Calculations on HfNbAu6 in C2/m with DFT (r2SCAN) yield an avg. Im ε_inter for λ from 800 to 2500 nm of 34.
With DFT (r2SCAN), we obtain for MgP2O6 in C2/c a bulk modulus B_0 of 67 GPa.